DFT results

Calculations on a two-dimensional crystal of ordered SnS0.5Se1.5 in Cm, #8 (3 layers) with PET-OMat-S+D3(BJ) (machine-learned potential) yield a cleaving energy of 0.4 J/m².
Calculations on a two-dimensional crystal of VBiC2 in P3m1, #156 (1 layer) with vdW-DF-C09 (remark: doubtful) yield a cleaving energy of 0.5 J/m².
With PBE+D3(BJ), we obtain for a sheet of SbAsP2 in P1 (1 layer) a cleaving energy of 0.7 J/m².
Calculations on a two-dimensional crystal of gamma-indium monoselenide (3 layers) with PBE+D3(BJ) yield a cleaving energy of 0.3 J/m².
With PBE+D3(BJ), we obtain for a two-dimensional crystal of BiSbSeTe2 in R3m, #160 (1 layer) a cleaving energy of 0.5 J/m².
With PET-OMat-S+D3(BJ) (machine-learned potential), we obtain for a sheet of Janus SnSSe in P3m1 (3 layers) a cleaving energy of 0.4 J/m².
With MACE-MPA-0+D3(BJ) (machine-learned potential), we obtain for a two-dimensional crystal of WS2 (tungsten disulfide) in P63/mmc, #194 (2 layers) a cleaving energy of 0.5 J/m².
With PBE+D3(BJ), we obtain for a sheet of PtSTe in P3m1 (2 layers) a cleaving energy of 1.1 J/m².
Calculations on a two-dimensional crystal of gamma-gallium selenide in R3m, #160 (1 layer) with PBEsol+D3(BJ) yield a cleaving energy of 0.5 J/m².
With MACE-MPA-0+D3(BJ) (machine-learned potential), we obtain for a sheet of HfTiAs2Br2 in Pm (1 layer) a cleaving energy of 0.5 J/m².
With DFT (LDA), we obtain for a two-dimensional crystal of PbBrI in R3m, #160 (2 layers) a cleaving energy of 0.2 J/m².
With PBE+D3(BJ), we obtain for a two-dimensional crystal of Sb6STe8 in C2/m, #12 (2 layers) a cleaving energy of 0.4 J/m².
Calculations on a two-dimensional crystal of PtSnS2Se2 in P2/m, #10 (2 layers) with PET-MAD-S 1.6+D3(BJ) (machine-learned potential) yield a cleaving energy of 0.4 J/m².
With r2SCAN+D3(BJ), we obtain for a two-dimensional crystal of 3R-MoSSe in R3m, #160 (4 layers) a cleaving energy of 0.6 J/m².
With PBE+D3(BJ), we obtain for a two-dimensional crystal of BiMnSbTe4 in R3m, #160 (1 layer) a cleaving energy of 0.5 J/m².
With PBE+D3(BJ), we obtain for a two-dimensional crystal of WSSe in Imm2, #44 (1 layer) a cleaving energy of 0.6 J/m².
Calculations on a sheet of BN in Fmm2 (4 layers) with optB88-vdW yield a cleaving energy of 0.6 J/m².
With PBE+D3, we obtain for a sheet of Bi2Te3 in R-3m (2 layers) a cleaving energy of 0.4 J/m².
Calculations on a sheet of MoSeTe in R3m (1 layer) with PBE+D3(BJ) yield a cleaving energy of 0.6 J/m².
With PBE+D3(BJ), we obtain for a two-dimensional crystal of MoSTe in P-3m1, #164 (1 layer) a cleaving energy of 0.6 J/m².
With PET-MAD-S 1.6+D3(BJ) (machine-learned potential), we obtain for a sheet of Sn2GeS2Se4 in Cm (2 layers) a cleaving energy of 0.3 J/m².
Calculations on a sheet of Hf2ZrTiN4Br4 in Fmm2 (2 layers) with MACE-MPA-0+D3(BJ) (machine-learned potential) yield a cleaving energy of 0.2 J/m².
With PBE+D3(BJ), we obtain for a two-dimensional crystal of Janus PtSSe in P3m1, #156 (2 layers) a cleaving energy of 0.7 J/m².
Calculations on a two-dimensional crystal of B3P2N in Cmcm, #63 (1 layer) with DFT (LDA) yield a cleaving energy of 0.2 J/m².